{"compound": "single Zn adatom at a B-type step on Zn(0001)", "method": "transition-state theory on r²SCAN+rVV10", "remark": "this method missed its lab check on barriers; the prefactor is assumed, and may be tenfold off; only a scale, as the barrier is under 3 kT", "per-path rate constant for interlayer exchange down the step at 25 °C [s⁻¹]": 9.7e+10, "per-path rate constant for interlayer exchange down the step at 100 °C [s⁻¹]": 1.5e+11, "per-path rate constant for interlayer exchange down the step at 250 °C [s⁻¹]": 2.3e+11, "per-path rate constant for interlayer exchange down the step at 400 °C [s⁻¹]": 3e+11}
{"compound": "isolated Cr adatom at the B-type step (triangular microfacet) on Au(111)", "method": "transition-state theory on PBEsol with r²SCAN+rVV10's prefactor", "remark": "the same calculation in r2SCAN+rVV10 missed its lab check on barriers; the prefactor is assumed, and may be tenfold off", "per-path rate constant for interlayer exchange down the step at 25 °C [s⁻¹]": 8.5e+09, "per-path rate constant for interlayer exchange down the step at 100 °C [s⁻¹]": 2.6e+10, "per-path rate constant for interlayer exchange down the step at 250 °C [s⁻¹]": 9.1e+10}
{"compound": "single Ti adatom at a close-packed step of Ta(110)", "method": "transition-state theory on r²SCAN+rVV10 with PBEsol's prefactor", "remark": "this method missed its lab check on barriers; functionals disagree on its spin; the slab's magnetism may be an artefact; the prefactor is assumed, and may be tenfold off", "per-path rate constant for interlayer exchange down the step at 25 °C [s⁻¹]": 200, "per-path rate constant for interlayer exchange down the step at 100 °C [s⁻¹]": 21000, "per-path rate constant for interlayer exchange down the step at 250 °C [s⁻¹]": 4.2e+06, "per-path rate constant for interlayer exchange down the step at 400 °C [s⁻¹]": 8.1e+07}
{"compound": "isolated Nb adatom at the B-type step (triangular microfacet) on Ti(0001)", "method": "transition-state theory on r²SCAN+rVV10 with PBEsol's prefactor", "remark": "this method missed its lab check on barriers; the adatom is metastable, as it's lower once it enters or rearranges the surface; the prefactor is assumed, and may be tenfold off", "per-path rate constant for interlayer exchange down the step at 25 °C [s⁻¹]": 1.6e+07, "per-path rate constant for interlayer exchange down the step at 100 °C [s⁻¹]": 1.8e+08, "per-path rate constant for interlayer exchange down the step at 250 °C [s⁻¹]": 2.8e+09, "per-path rate constant for interlayer exchange down the step at 400 °C [s⁻¹]": 1.3e+10}
{"compound": "single adatom of Pd at a step of type A (square microfacet) on Pt(111)", "method": "transition-state theory on PBEsol", "remark": "the same calculation in r2SCAN+rVV10 missed its lab check on barriers; the prefactor is assumed, and may be tenfold off", "per-path rate constant for interlayer exchange down the step at 25 °C [s⁻¹]": 68, "per-path rate constant for interlayer exchange down the step at 100 °C [s⁻¹]": 8700, "per-path rate constant for interlayer exchange down the step at 250 °C [s⁻¹]": 2.2e+06, "per-path rate constant for interlayer exchange down the step at 400 °C [s⁻¹]": 4.8e+07}
{"compound": "a single Nb adatom at a close-packed step of Ir(100)", "method": "transition-state theory on PBEsol with r²SCAN+rVV10's prefactor", "remark": "the same calculation in r2SCAN+rVV10 missed its lab check on barriers; the prefactor is assumed, and may be tenfold off", "per-path rate constant for interlayer exchange down the step at 25 °C [s⁻¹]": 4.8e-11, "per-path rate constant for interlayer exchange down the step at 100 °C [s⁻¹]": 1.8e-06, "per-path rate constant for interlayer exchange down the step at 250 °C [s⁻¹]": 0.30, "per-path rate constant for interlayer exchange down the step at 400 °C [s⁻¹]": 230}
{"compound": "isolated Pt adatom at the B-type step (triangular microfacet) on Ag(111)", "method": "transition-state theory on RPBE with r²SCAN+rVV10's prefactor", "remark": "the same calculation in r2SCAN+rVV10 missed its lab check on barriers; the adatom is metastable, as it's lower once it enters or rearranges the surface; the prefactor is assumed, and may be tenfold off; only a scale, as the barrier is under 3 kT", "per-path rate constant for interlayer exchange down the step at 25 °C [s⁻¹]": 9.8e+11, "per-path rate constant for interlayer exchange down the step at 100 °C [s⁻¹]": 1e+12, "per-path rate constant for interlayer exchange down the step at 250 °C [s⁻¹]": 1.1e+12, "per-path rate constant for interlayer exchange down the step at 400 °C [s⁻¹]": 1.1e+12}
{"compound": "single Ta adatom at a close-packed step of Nb(110)", "method": "transition-state theory on PBEsol", "remark": "the same calculation in r2SCAN+rVV10 missed its lab check on barriers; the prefactor is assumed, and may be tenfold off", "per-path rate constant for interlayer exchange down the step at 25 °C [s⁻¹]": 1.4e+08, "per-path rate constant for interlayer exchange down the step at 100 °C [s⁻¹]": 8.7e+08, "per-path rate constant for interlayer exchange down the step at 250 °C [s⁻¹]": 6.9e+09, "per-path rate constant for interlayer exchange down the step at 400 °C [s⁻¹]": 2.2e+10}
{"compound": "single adatom of Bi at a step of type A (square microfacet) on Cu(111)", "method": "transition-state theory on PBEsol with r²SCAN+rVV10's prefactor", "remark": "the same calculation in r2SCAN+rVV10 missed its lab check on barriers; the prefactor is assumed, and may be tenfold off", "per-path rate constant for interlayer exchange down the step at 25 °C [s⁻¹]": 1.1e+08, "per-path rate constant for interlayer exchange down the step at 100 °C [s⁻¹]": 6.9e+08, "per-path rate constant for interlayer exchange down the step at 250 °C [s⁻¹]": 5.7e+09, "per-path rate constant for interlayer exchange down the step at 400 °C [s⁻¹]": 1.8e+10}
{"compound": "a single Ti adatom at an A step (with a square microfacet) of Pd(111)", "method": "transition-state theory on r²SCAN+rVV10 with PBEsol's prefactor", "remark": "this method missed its lab check on barriers; the adatom is metastable, as it's lower once it enters or rearranges the surface; the slab's magnetism may be an artefact; the prefactor is assumed, and may be tenfold off", "per-path rate constant for interlayer exchange down the step at 25 °C [s⁻¹]": 1.2e+08, "per-path rate constant for interlayer exchange down the step at 100 °C [s⁻¹]": 9.6e+08, "per-path rate constant for interlayer exchange down the step at 250 °C [s⁻¹]": 1.1e+10, "per-path rate constant for interlayer exchange down the step at 400 °C [s⁻¹]": 4e+10}
{"compound": "a single Sb adatom at an A step (with a square microfacet) of Co(0001)", "method": "transition-state theory on RPBE", "remark": "the same calculation in r2SCAN+rVV10 missed its lab check on barriers; the prefactor is assumed, and may be tenfold off", "per-path rate constant for interlayer exchange down the step at 25 °C [s⁻¹]": 340000, "per-path rate constant for interlayer exchange down the step at 100 °C [s⁻¹]": 7.1e+06, "per-path rate constant for interlayer exchange down the step at 250 °C [s⁻¹]": 2.2e+08, "per-path rate constant for interlayer exchange down the step at 400 °C [s⁻¹]": 1.5e+09}
{"compound": "a single Zr adatom at an A step (with a square microfacet) of Ru(0001)", "method": "transition-state theory on RPBE with PBEsol's prefactor", "remark": "the same calculation in r2SCAN+rVV10 missed its lab check on barriers; the prefactor is assumed, and may be tenfold off", "per-path rate constant for interlayer exchange down the step at 25 °C [s⁻¹]": 2.6e+06, "per-path rate constant for interlayer exchange down the step at 100 °C [s⁻¹]": 4.1e+07, "per-path rate constant for interlayer exchange down the step at 250 °C [s⁻¹]": 9.5e+08, "per-path rate constant for interlayer exchange down the step at 400 °C [s⁻¹]": 5.4e+09}
{"compound": "single adatom of Ta at a step of type A (square microfacet) on Os(0001)", "method": "transition-state theory on r²SCAN+rVV10", "remark": "this method missed its lab check on barriers; the prefactor is assumed, and may be tenfold off", "per-path rate constant for interlayer exchange down the step at 25 °C [s⁻¹]": 0.0021, "per-path rate constant for interlayer exchange down the step at 100 °C [s⁻¹]": 2.2, "per-path rate constant for interlayer exchange down the step at 250 °C [s⁻¹]": 6100, "per-path rate constant for interlayer exchange down the step at 400 °C [s⁻¹]": 500000}
{"compound": "lone aluminum adatom at an A step on Al(111) whose edge has tungsten in every second site", "method": "transition-state theory on RPBE with PBEsol's prefactor", "remark": "the same calculation in r2SCAN+rVV10 missed its lab check on barriers; the adatom is metastable, as it's lower once it enters or rearranges the surface; probably depends on the cell's size; the added element's arrangement is assumed; only a scale, as the barrier is under 3 kT", "per-path rate constant for interlayer exchange down the step at 25 °C [s⁻¹]": 2.1e+12, "per-path rate constant for interlayer exchange down the step at 100 °C [s⁻¹]": 2.3e+12, "per-path rate constant for interlayer exchange down the step at 250 °C [s⁻¹]": 2.5e+12, "per-path rate constant for interlayer exchange down the step at 400 °C [s⁻¹]": 2.7e+12}
{"compound": "single Pd adatom at a close-packed step of Rh(100)", "method": "transition-state theory on r²SCAN+rVV10 with PBEsol's prefactor", "remark": "this method missed its lab check on barriers; the program warned about an electronic state; the slab's magnetism may be an artefact; the prefactor is assumed, and may be tenfold off", "per-path rate constant for interlayer exchange down the step at 25 °C [s⁻¹]": 2.3e-10, "per-path rate constant for interlayer exchange down the step at 100 °C [s⁻¹]": 6.5e-06, "per-path rate constant for interlayer exchange down the step at 250 °C [s⁻¹]": 0.75, "per-path rate constant for interlayer exchange down the step at 400 °C [s⁻¹]": 480}
{"compound": "a single Zn adatom at an A step (with a square microfacet) of Hf(0001)", "method": "transition-state theory on RPBE with PBEsol's prefactor", "remark": "the same calculation in r2SCAN+rVV10 missed its lab check on barriers; the slab's magnetism may be an artefact; the prefactor is assumed, and may be tenfold off", "per-path rate constant for interlayer exchange down the step at 25 °C [s⁻¹]": 0.0024, "per-path rate constant for interlayer exchange down the step at 100 °C [s⁻¹]": 2.4, "per-path rate constant for interlayer exchange down the step at 250 °C [s⁻¹]": 6400, "per-path rate constant for interlayer exchange down the step at 400 °C [s⁻¹]": 510000}